[B2GP-PLYP-D3(BJ)//ωB97X-D3(BJ)] gaseous SiF3O, name: trifluorosiloxy radical: adiabatic ionisation energy = 12.61 eV
[ωB97M-V//ωB97X-D3(BJ)] gaseous (CH3)3SiCH2Si(CH2)(CH3)2 (remark: not checked against measurements): IE_ad (rearranged cation structure) = 5.76 eV
[ωB97M-V//ωB97X-D3(BJ)] gaseous BHI2, name: diiodoborane (remark: not checked against measurements): IE_ad (rearranged cation structure) = 9.44 eV, vertical electron affinity = 0.64 eV, adiabatic electron affinity (EA_a) = 0.93 eV, anion vertical electron detachment energy (VEDE) = 1.66 eV
[ωB97M-V//ωB97X-D3(BJ)] gaseous CH3OCHC(CH3)2OH (remark: not checked against measurements): adiabatic ionisation energy = 6.26 eV
[B2GP-PLYP-D3(BJ)//ωB97X-D3(BJ)] gaseous Cr(CO)4, name: tetracarbonylchromium (remark: this method's mean absolute error is over its lab check's limit; a ground state's spin is unsure): adiabatic ionisation energy = 7.90 eV
[ωB97M-V//ωB97X-D3(BJ)] gaseous CH2SH, name: sulfanylmethyl radical: adiabatic ionisation energy = 7.51 eV, adiabatic electron affinity (EA_a) = 0.54 eV
[B2GP-PLYP-D3(BJ)//ωB97X-D3(BJ)] gaseous RuCpMe(CO)2, name: dicarbonyl(cyclopentadienyl)(methyl)ruthenium (remark: not checked against measurements): adiabatic ionisation energy = 7.91 eV, adiabatic electron affinity (EA_a) = 0.10 eV, anion vertical electron detachment energy (VEDE) = 0.96 eV
[ωB97M-V//ωB97X-D3(BJ)] gaseous AsPhCl, name: chloro(phenyl)arsenic (remark: not checked against measurements): adiabatic ionisation energy = 7.55 eV